DFT results

| Compound | Space group | Method | Result |
|---|---|---|---|
| tetragonal LaPd$_4$Sn$_3$Sr$_2$ | P$\bar{4}$m2 | r²SCAN | permittivity at 633 nm (ε1) -3.2; permittivity at 633 nm (ε2) 9.7 |
| Ho2Rh3Ge5 | Ibam | r²SCAN | colour CIELAB (L*) 72; colour CIELAB (a*) 0.00; colour CIELAB (b*) 0.00; colour CIELAB (C*) 0.00 |
| monoclinic Br$_6$HgTi$_2$ | C2/m | r2SCAN+U+rVV10 | effective density of valence states at 300 K 2.6e+19 per cm³; distance to the next valence band of its spin 0.21 eV; distance to the valence top of the other spin 0.05 eV |
| monoclinic MnNaO$_7$P$_2$ | P2$_1$ | r2SCAN+U | formation energy -2.4 eV/atom |
| orthorhombic La$_4$Ni$_3$Pd | Pmm2 | r²SCAN | shear modulus 13.8 GPa; Young's modulus 38.5 GPa; Poisson ratio 0.39; density 7.42 g/cm³; hydrostatic bulk modulus 60.2 GPa; universal anisotropy index 2.0 |
| triclinic C$_{10}$H$_{26}$O$_6$P$_2$Sn | P$\bar{1}$ | r2SCAN+rVV10 | electron mass (along [110]) 1.7 m_e; electron mass (at 33° from [1−10]) 3.3 m_e; electron mass (at 12° from [1−11]) 4.7 m_e |
| triclinic O$_{12}$Te$_4$V | P1 | HSE | sizes of the largest moments within atomic spheres (V) 0.75 μB |
| tetragonal Ir$_4$Sc$_3$Ti | P4/mmm | r²SCAN | bulk modulus 187 GPa |
| monoclinic CmBr$_2$Cl | Pm | HSE | calculated band gap 4.6 eV |
| monoclinic LiNpRb$_2$S$_4$ | P2/m | HSE | calculated least direct gap 1.66 eV |
| triclinic AgCl$_8$Li$_2$Th | P$\bar{1}$ | r2SCAN+rVV10 | distance to the next valence band of its spin 0.27 eV |
| tetragonal Ge$_4$IrPd$_3$Y$_2$ | P4mm | r²SCAN | nearest neighbours (Ir–Ge) 2.40 Å; nearest neighbours (Pd–Ge) 2.42 Å; nearest neighbours (Y–Pd) 3.22 Å; nearest neighbours (Y–Ge) 3.23 Å |